Computed values

At the transition-state theory on r2SCAN+rVV10 (no better than guessing on published processes) level, the initial uptake of HfCl4 after the inhibitor (dimethylamino)trimethylsilane (100 Pa; a layer with a one-molecule gap in each cell wherever it stays) on amorphous Si3N4 with 4.3 NH2 and 4.3 NH per 100 Å² versus amorphous SiO2 with 4.1 OH per 100 Å² (precursor at 10 Pa) (remark: this method missed its lab check on sticking probabilities; first steps on ideal surfaces, not a film's selectivity; one patch of a glass that a learned potential made; the slab has a lower form; this approach missed its lab check on selectivity; uptake on Si3N4 may be too high; uptake on SiO2 may be too high) shows a log10 of the uptake selectivity for Si3N4 over SiO2 (ratio of rates) at 150 °C of 1.5 and a log10 of the uptake selectivity for Si3N4 over SiO2 (ratio of rates) at 250 °C of 2.0.